DFT results

- Ti2CN (I4_1/amd), copper replacing nitrogen, an ordered alloy: DFT-r2SCAN (remark: not checked against measurements) E_sol(Cu) vs. bulk Cu and N2 6.05 eV
- alpha-GaN, pair made of hydrogen in an interstitial position and germanium replacing gallium, net spin 0 μB at charge +2 and 1 μB at charge +1, in a metastable form at charge +2: DD-r²SCAN (remark: one charge is never the lowest (negative U); the pair isn't bound at some charges) trap level E_t − E_v (1+/2+) 2.44 eV, trap depth E_c − E_t (1+/2+) 1.25 eV
- C2H6 adsorbed on Mo(111): optB88-vdW//rev-vdW-DF2 (remark: the same calculation in rev-vdW-DF2 missed its lab check on binding energies) harmonic-oscillator adsorption free energy at 10 Pa, 200 °C 0.67 eV, harmonic-oscillator adsorption free energy at 10 Pa, 300 °C 0.86 eV, harmonic-oscillator adsorption free energy at 10 Pa, 400 °C 1.06 eV
- a vacancy of O at the 180° domain wall on (100) in polar orthorhombic (Pca21) HfO2, with the tetragonal pattern reversed and the polar layers in register, charge 0, defect at (0.25, 0.25, 0.25) of the non-polar parent's cell, 4-fold O site, one defect per 51 Å² of wall, wall moving with oxygen crossing the cation plane: PBEsol on r²SCAN+rVV10 geometries (remark: not checked against measurements) energy barrier for the domain wall to step through the defect in the easier direction 0.068 eV, harder-direction activation barrier for a domain-wall step across the defect 0.232 eV, overall energy barrier for the domain wall to pass the defect, easier direction 0.232 eV, largest overall uphill energy for the domain wall to get past the defect, harder of the two directions 0.232 eV, ΔE‡ for motion of the undefected domain wall, same area of wall 0.103 eV
- atomic I adsorbed on Si-terminated NiSi2(111): r²SCAN+rVV10//rev-vdW-DF2 (remark: the same calculation in rev-vdW-DF2 missed its lab check on binding energies) harmonic-oscillator adsorption free energy at 10 Pa, 200 °C -1.60 eV, harmonic-oscillator adsorption free energy at 10 Pa, 300 °C -1.40 eV, harmonic-oscillator adsorption free energy at 10 Pa, 400 °C -1.19 eV
- bixbyite (Ia-3) Y2O3 with a hydroxylated (111) face carrying bridging OH at an areal density of 3.1 nm⁻², Cl atom (in Cl3Hf; bonded to Hf, and to Y of the surface) of the adsorbed product of the step O-H* + HfCl4 → O-HfCl3* + HCl, coverage 0.52 per nm²: PBEsol ΔSCF on r²SCAN+rVV10 geometries (remark: its lab check passed, but had no case like this; the product may have lower forms) binding energy E_b of the chlorine 2p3/2 level with respect to the vacuum level of the surface without adsorbates (calibrated to one measured line) 202.83 eV
- Σ13 (510)[001] symmetric tilt grain boundary in θ-CuAl2: DFT-r2SCAN (remark: not checked against measurements; may include another fault beside the boundary; a lower structure may exist) grain boundary energy 0.468 J/m2, area-normalized excess volume 0.03 angstrom
- beta-Si3N4, germanium replacing nitrogen, in its lowest form at each charge: DD-r²SCAN (remark: not checked against measurements) minimum principal component of the elastic dipole tensor, charge state +3, Fermi level at the valence band maximum (positive for expansion) -11.5 eV, intermediate principal value of the force dipole tensor (elastic dipole, positive for dilation of the crystal) in the +3 charge state, E_F at the valence band top 9.2 eV, highest elastic dipole principal value for the defect with charge +3, Fermi level at the top of the valence band (expansion positive) 19.0 eV
- the gas-phase abstraction Ir(EtCp)(cod) + OH → Ir(cyclo[C(CHCH3)CHCHCHCH])(cod) + H2O, cod: 1,5-cyclooctadiene: PBE0-D3(BJ)//ωB97X-D3(BJ) (remark: the same calculation in ωB97M-V missed its lab check on activation energies) activation enthalpy at 298 K relative to the separated reactants on the doublet surface -32.1 kJ/mol
- wurtzite AlN (P6_3mc), antisite aluminum on the nitrogen sublattice, charge +1, spin 3/2, about C3v symmetry: DD-PBE0 on HSE06 geometries spin population summed over all Al atoms 2.17 electrons, spin population summed over all N atoms 0.83 electrons
- anatase-structured GeO2, stress-free: HSE06 on r²SCAN+rVV10 geometries (remark: the same calculation in r2SCAN+rVV10 missed its lab check) E − E_rutile 201.1 meV per formula unit
- O-loss channel forming MoO(OH)2⁻ in DEA to gaseous MoO2(OH)2: CCSD(T)//ωB97X-D3(BJ) (remark: not checked against measurements; some of this molecule's thresholds have a large triples correction) 0 K thermochemical threshold energy 5.26 eV
- Si(100) (2×1) reconstructed surface with every dimer atom capped by one Cl, reaction SiH3Me → SiH2Me* + H* (opening one of the surface's Si-Si bonds; SiH3Me = methylsilane), 1.18 nm² cell, gas at 10 Pa: transition-state theory on HSE06-D3(BJ)//r²SCAN+rVV10 (remark: r2SCAN+rVV10 missed its lab check on sticking probabilities; a higher saddle may lie on the way; the product can fall back, so it assumes a further step that takes 1 s; with estimated vibrations) log10 of the net rate per site in s⁻¹ at 150 °C, for this reaction in the absence of competing ones -22.3, log10 of the net rate per site in s⁻¹ at 250 °C, for this reaction in the absence of competing ones -19.4, log10 of the net rate per site in s⁻¹ at 350 °C, for this reaction in the absence of competing ones -18.3, log10 of the net rate per site in s⁻¹ at 450 °C, for this reaction in the absence of competing ones -17.5
- gaseous PtH2(PF3)3: ωB97X-D3(BJ) magnitude of the dipole moment 0.00 D
- N dangling bond (backed by three Ga) near the interface of SiO2 on the polar faces of Al0.25Ga0.75N, 0.9 Å into the Al0.25Ga0.75N from interface 2, the N face, (000-1), of Al0.25Ga0.75N against SiO2, total charge 0, reaction: N• + H2 → N-H + H: LC-ωPBE (remark: one path at one site in one model; a route with other bond changes is lower; a higher saddle may be missing; not checked against measurements) activation energy of the forward reaction 1.12 eV, energy of the transition state relative to the final state 1.64 eV
- amorphous In-Ga oxide (In:Ga = 3:1), O atom (bonded to 1 In and 2 Ga; 3.05 Å from the defect) at an O vacancy (charge 0; the missing O was bonded to 2 In and 1 Ga; nearest metals Ga at 1.6 Å, In at 2.2 Å, In at 2.6 Å, Ga at 3.0 Å and In at 3.6 Å): DFT-r2SCAN (remark: such values missed their lab check; a learned potential made the glass) C_Q(¹⁷O) 5.09 MHz, quadrupole asymmetry parameter η 0.12
- Ti-doped antipolar orthorhombic Pbca ZrO2 with 3.12% of the cation sites occupied by Ti, stress-free, one quasi-random Zr31TiO64 cell: DFT (LDA) (remark: not checked against measurements) relative energy with respect to the ferroelectric Pca2_1 phase -12.6 meV per formula unit
- gas-phase ion-pair formation e⁻ + TeMe(SMe) → TeMe⁺ + SMe⁻ + e⁻: B2GP-PLYP-D3(BJ)//ωB97X-D3(BJ) (remark: not checked against measurements) 0 K thermochemical threshold energy 8.69 eV
- H-terminated Si(001)-(2×1) with a subsurface P neighbour (one atom, just below the reaction site), reaction Si3H8(g) + H* → SiH3* + Si2H6(g) (exchange with a surface group; the molecule's Si atom gives one of its own H atoms to the leaving group, and takes the surface's) at a surface Si atom, 2.36 nm² cell: transition-state theory on r²SCAN+rVV10 (remark: not checked against measurements; its electronic state is in doubt; other bonds change too) log10 of the rate constant in s⁻¹ from the adsorbed state at 800 °C 6.4, log10 of the rate constant in s⁻¹ from the adsorbed state at 1000 °C 7.6
- gaseous BH3(OMe2), name: (dimethyl ether)trihydridoboron: ωB97M-V//ωB97X-D3(BJ) hydrogen 1s content of the orbital vacated by vertical electron removal 48 %, boron 2p content of the orbital vacated by vertical electron removal 29 %, oxygen 2p content of the orbital vacated by vertical electron removal 18 %, ionized-orbital character not attributable to occupied free-atom shells (vertical ionization) 5 %, √⟨r²⟩ of the orbital emptied upon vertical ionization 1.5 angstrom
- gas-phase dissociative ionization e⁻ + AlMe(NMe2) → AlMe⁺ + NMe2 + 2 e⁻: PBE0-D3(BJ)//ωB97X-D3(BJ) (remark: not checked against measurements) 0 K thermochemical threshold energy 10.05 eV
- AlNi (Pm-3m), Ru_Al at the (110) APB, with a shift of 1/2[1-11], after sliding sideways from the ideal structure: RPBE on r²SCAN geometries (remark: not checked against measurements; the reference site may not be converged) segregation energy at the site closest to the fault plane (negative = bound) -0.371 eV
- gaseous BMeBr2, name: dibromo(methyl)borane: ωB97X-D3(BJ) B–C distance 1.555 angstrom, distance between the central B atom and a coordinating Br atom 1.908 angstrom, Br–B–Br angle 118 deg, Br-B-C bond angle 121 deg
- surface reaction SiHCl2_ads → SiHCl_ads + Cl_ads on CoSi(100), Co/Si termination: RPBE//rev-vdW-DF2 (remark: not checked against measurements) surface reaction energy ΔE, each adsorbate in its own cell 0.15 eV